Within PET-OMat-S (machine-learned potential), CsBa (Pm-3m) is found to have an enthalpy of mixing ΔH_mix with respect to pure Im3̄m barium and Im3̄m cesium of 213.0 meV per atom.